DFT results

AgGeBSe4 (I-4) | r2SCAN+rVV10 | calculated density: 5.25 g/cm^3 | crystal binding energy relative to isolated atoms: 3.70 eV atom⁻¹
rhombohedral SrSn2P2 (R-3m, No. 166) | vdW-DF3-opt2 | calculated density: 4.94 g/cm^3 | Fermi-level density of states: 0.033 per eV per atom
tetragonal KIr2P2 (I4/mmm, No. 139) | DFT-PBEsol | calculated density: 8.16 g/cm^3 | Fermi-level density of states: 0.24 per eV per atom
trigonal K3V5O14 (P31m, No. 157) | DFT-r2SCAN | calculated density: 2.98 g/cm^3 | crystal binding energy relative to isolated atoms: 5.50 eV atom⁻¹
cubic Rb2CaSnF6 (Fm-3m, No. 225) | r2SCAN+rVV10 | calculated density: 3.92 g/cm^3 | crystal binding energy relative to isolated atoms: 4.42 eV atom⁻¹
orthorhombic MnIrB4 (Pmm2, No. 25) | r2SCAN+rVV10 | calculated density: 9.37 g/cm^3 | E_compound − E_competing phases: 40 meV per atom | crystal binding energy relative to isolated atoms: 6.28 eV atom⁻¹ | Fermi-level density of states: 0.28 per eV per atom
hexagonal LiZnIn (P-6m2, No. 187) | DFT-r2SCAN | calculated density: 5.45 g/cm^3 | crystal binding energy relative to isolated atoms: 2.01 eV atom⁻¹ | Fermi-level density of states: 0.238 per eV per atom
CoSbTe (P21/c) | DFT-r2SCAN | calculated density: 8.16 g/cm^3 | E_compound − E_competing phases: -20 meV per atom | crystal binding energy relative to isolated atoms: 3.36 eV atom⁻¹ | Fermi-level density of states: 0.21 per eV per atom [experiment: CoSbTe (marcasite type, Pnnm): density 8.11 g/cm³ (298 K, X-ray density)]
Tl2TiO3 (P-1) | r2SCAN+rVV10 | calculated density: 7.68 g/cm^3 | E_compound − E_competing phases: 31 meV per atom | crystal binding energy relative to isolated atoms: 5.09 eV atom⁻¹
chalcopyrite CuInSe2 (I-42d, No. 122) | r2SCAN+rVV10 | calculated density: 5.77 g/cm^3 | E_compound − E_competing phases: -32 meV per atom | crystal binding energy relative to isolated atoms: 3.58 eV atom⁻¹ | Fermi-level density of states: 0.00 per eV per atom [experiment: density 5.77 g/cm³ (chalcopyrite), cohesive energy 3.239 eV per atom (heat of atomization)]
tetragonal MgF (P4/nmm, No. 129) | DFT-r2SCAN | calculated density: 2.50 g/cm^3 | E_compound − E_competing phases: 283 meV per atom | crystal binding energy relative to isolated atoms: 3.89 eV atom⁻¹ | Fermi-level density of states: 0.13 per eV per atom
tetragonal CdAl2S4 (I-42m, No. 121) | DFT-r2SCAN | calculated density: 3.11 g/cm^3 | crystal binding energy relative to isolated atoms: 4.00 eV atom⁻¹ [experiment: CdAl2S4 (thiogallate, I-4): density 3.06 g/cm³]
tetragonal CaCu4Al8 (I4/mmm, No. 139) | r2SCAN+rVV10 | calculated density: 4.35 g/cm^3 | E_compound − E_competing phases: -7 meV per atom | crystal binding energy relative to isolated atoms: 4.03 eV atom⁻¹ | Fermi-level density of states: 0.20 per eV per atom
orthorhombic La(CN2)F (Cmcm, No. 63) | DFT-r2SCAN | calculated density: 4.95 g/cm^3 | E_compound − E_competing phases: -18 meV per atom | crystal binding energy relative to isolated atoms: 6.30 eV atom⁻¹
cubic TaH2 (Fm-3m, No. 225) | DFT-r2SCAN | calculated density: 13.24 g/cm^3 | E_compound − E_competing phases: 45 meV per atom | crystal binding energy relative to isolated atoms: 4.32 eV atom⁻¹ | Fermi-level density of states: 0.34 per eV per atom
hexagonal W3MoSe4S4 (P-6m2, No. 187) | r2SCAN+D4 | calculated density: 7.76 g/cm^3 | E_compound − E_competing phases: 14 meV per atom
tetragonal Co3Cu2Be2Al2 (I4mm, No. 107) | DFT-r2SCAN | calculated density: 6.70 g/cm^3 | E_compound − E_competing phases: 37 meV per atom | crystal binding energy relative to isolated atoms: 4.36 eV atom⁻¹ | Fermi-level density of states: 0.23 per eV per atom
Ba2OsH6 (Fm-3m) | r2SCAN+D3 | calculated density: 6.09 g/cm^3 | E_compound − E_competing phases: -210 meV per atom
rhombohedral TlBiTe2 (R-3m, No. 166) | r2SCAN+rVV10 | calculated density: 7.97 g/cm^3 | E_compound − E_competing phases: -39 meV per atom | crystal binding energy relative to isolated atoms: 2.80 eV atom⁻¹ [experiment: density 8.06 g/cm³ (rhombohedral, experimental density)]
Sr(HF2)F (P4/nmm) | DFT-r2SCAN | calculated density: 3.54 g/cm^3 | E_compound − E_competing phases: 13 meV per atom | crystal binding energy relative to isolated atoms: 4.58 eV atom⁻¹ [experiment: Sr(HF2)F (phase not stated): density 3.999 g/cm³]
tetragonal BaSr2Ti2O7 (I4/mmm, No. 139) | DFT-r2SCAN | calculated density: 5.41 g/cm^3 | E_compound − E_competing phases: 3 meV per atom | crystal binding energy relative to isolated atoms: 6.28 eV atom⁻¹
KBOF2 (P21/c) | r2SCAN+rVV10 | calculated density: 2.69 g/cm^3 | E_compound − E_competing phases: -31 meV per atom | crystal binding energy relative to isolated atoms: 5.40 eV atom⁻¹ [experiment: KBOF2 (phase not stated): density 2.861 g/cm³ (X-ray)]
Rh2MnGa (Fm-3m) | DFT-r2SCAN | calculated density: 10.03 g/cm^3 | E_compound − E_competing phases: -35 meV per atom | Fermi-level density of states: 0.32 per eV per atom
rhombohedral Ca(OH)2 (R-3m, No. 166) | r2SCAN+rVV10 | calculated density: 2.19 g/cm^3 | E_compound − E_competing phases: 25 meV per atom | crystal binding energy relative to isolated atoms: 4.54 eV atom⁻¹ [experiment: Ca(OH)2 (P-3m1): cohesive energy 2097.9 kJ/mol (298.15 K, enthalpy of atomisation at 298 K); Ca(OH)2 (portlandite, P-3m1): density 2.23 g/cm³]